Computed values

Task: estimate the DFT-PBE result for an ordered AlP0.5As0.5(11-20) slab [P3m1, trigonal] (9.9 Å film).
Answer: mean distance to the nearest neighbour 2.383 Å, distance between the film's outermost nuclei 8.514 Å and shortest distance between two atoms 2.317 Å

Q: What does DFT-PBE give for the (001) surface of karrooite (MgTi2O5) [Cmcm] (10.1 Å film)?
A: The mean distance to the nearest neighbour is 1.855 Å, the distance between the film's outermost nuclei is 9.078 Å and the shortest distance between two atoms is 1.688 Å.

Q: What does DFT-PBEsol give for an ordered Ga0.75Al0.25P0.75As0.25(11-20) slab [R3m, rhombohedral] (9.7 Å film)?
A: The mean distance to the nearest neighbour is 2.351 Å, the distance between the film's outermost nuclei is 8.537 Å and the shortest distance between two atoms is 2.314 Å.

Task: estimate the DFT-PBEsol result for a GaAs(110) slab (12.1 Å film).
Answer: mean distance to the nearest neighbour 2.450 Å, distance between the film's outermost nuclei 10.56 Å and shortest distance between two atoms 2.435 Å

Task: estimate the DFT-PBE result for an In2Ni(101) slab [I4/mcm, tetragonal] (6.3 Å film).
Answer: mean distance to the nearest neighbour 2.622 Å, distance between the film's outermost nuclei 4.951 Å and shortest distance between two atoms 2.589 Å

Task: estimate the DFT-PBEsol result for the (001) surface of ZrO2 [Pnma] (14.5 Å film).
Answer: mean distance to the nearest neighbour 1.990 Å, distance between the film's outermost nuclei 13.01 Å and shortest distance between two atoms 1.938 Å

Task: estimate the DFT-PBEsol result for an AlInCu(110) slab [Fmmm, orthorhombic] (8.8 Å film).
Answer: mean distance to the nearest neighbour 2.521 Å, distance between the film's outermost nuclei 8.094 Å and shortest distance between two atoms 2.457 Å

Q: What does DFT-PBE give for an ordered In0.5Ga0.5N(100) slab [Pmn21, orthorhombic] (6.8 Å film)?
A: The mean distance to the nearest neighbour is 1.958 Å, the distance between the film's outermost nuclei is 5.391 Å and the shortest distance between two atoms is 1.858 Å.

Task: estimate the DFT-PBE result for a cubic PdSe2(001) slab (9.3 Å film).
Answer: mean distance to the nearest neighbour 2.473 Å, distance between the film's outermost nuclei 7.883 Å and shortest distance between two atoms 2.401 Å

Task: estimate the DFT-PBE result for an AuCo(110) slab [P4/mmm, tetragonal] (7.8 Å film).
Answer: mean distance to the nearest neighbour 2.575 Å, distance between the film's outermost nuclei 6.123 Å and shortest distance between two atoms 2.496 Å

Task: estimate the DFT-r2SCAN result for a SrSi2(001) slab [P4332, cubic] (6.5 Å film).
Answer: mean distance to the nearest neighbour 2.621 Å, distance between the film's outermost nuclei 5.184 Å and shortest distance between two atoms 2.334 Å

Task: estimate the DFT-PBEsol result for the (100) surface of TiPtSi2 [Pmn21] (4.0 Å film).
Answer: mean distance to the nearest neighbour 2.442 Å, distance between the film's outermost nuclei 2.269 Å and shortest distance between two atoms 2.405 Å

Task: estimate the DFT-PBEsol result for an InKTe2(101) slab [I4/mcm, tetragonal] (8.3 Å film).
Answer: mean distance to the nearest neighbour 2.926 Å, distance between the film's outermost nuclei 6.621 Å and shortest distance between two atoms 2.629 Å

Q: What does DFT-PBE give for an ordered Ta0.5Nb1.5VN3(10-10) slab [P-62m, hexagonal] (8.7 Å film)?
A: The mean distance to the nearest neighbour is 2.075 Å, the distance between the film's outermost nuclei is 7.186 Å and the shortest distance between two atoms is 1.943 Å.

Q: What does DFT-PBE give for an AlRu2Ta(110) slab [P4/mmm, tetragonal] (6.6 Å film)?
A: The mean distance to the nearest neighbour is 2.612 Å, the distance between the film's outermost nuclei is 4.621 Å and the shortest distance between two atoms is 2.544 Å.

Q: What does DFT-PBE give for the (001) surface of Ni3Sn4 [C2/m] (5.1 Å film)?
A: The mean distance to the nearest neighbour is 2.559 Å, the distance between the film's outermost nuclei is 3.023 Å and the shortest distance between two atoms is 2.536 Å.

Task: estimate the DFT-PBE result for an ordered W0.5Mo0.5(110) slab [P4/mmm, tetragonal] (9.0 Å film).
Answer: mean distance to the nearest neighbour 2.673 Å, distance between the film's outermost nuclei 6.609 Å and shortest distance between two atoms 2.663 Å

Task: estimate the DFT-PBEsol result for a BiY2O2(101) slab [I4/mmm, tetragonal] (11.1 Å film).
Answer: mean distance to the nearest neighbour 2.384 Å, distance between the film's outermost nuclei 9.723 Å and shortest distance between two atoms 2.086 Å

Task: estimate the DFT-r2SCAN result for a Pb3Se2Te(010) slab [C2/c, monoclinic] (13.2 Å film).
Answer: mean distance to the nearest neighbour 2.925 Å, distance between the film's outermost nuclei 11.70 Å and shortest distance between two atoms 2.867 Å

Task: estimate the DFT (LDA) result for an ordered KCl0.5I0.5(11-20) slab [R-3m, rhombohedral] (6.8 Å film).
Answer: mean distance to the nearest neighbour 3.082 Å, distance between the film's outermost nuclei 4.988 Å and shortest distance between two atoms 2.968 Å

Task: estimate the DFT-PBEsol result for a VGaS4(110) slab [Cmcm, orthorhombic] (5.6 Å film).
Answer: mean distance to the nearest neighbour 2.139 Å, distance between the film's outermost nuclei 4.369 Å and shortest distance between two atoms 2.050 Å

Q: What does DFT-PBE give for an ordered Mg0.5Zn0.5O(100) slab [Pmn21, orthorhombic] (8.3 Å film)?
A: The mean distance to the nearest neighbour is 1.942 Å, the distance between the film's outermost nuclei is 6.619 Å and the shortest distance between two atoms is 1.888 Å.

Task: estimate the DFT-PBEsol result for a TaGe2(001) slab [Fddd, orthorhombic] (4.4 Å film).
Answer: mean distance to the nearest neighbour 2.619 Å, distance between the film's outermost nuclei 2.510 Å and shortest distance between two atoms 2.619 Å

Task: estimate the DFT-PBEsol result for a slab cut parallel to the (110) plane of AlCr2 (about 8 Å thick, with Tl for the outermost Al).
Answer: mean distance to the nearest neighbour 2.338 Å, height between the outermost atoms 7.665 Å and distance from a replaced site to the nearest atom of the rest of the film 2.749 Å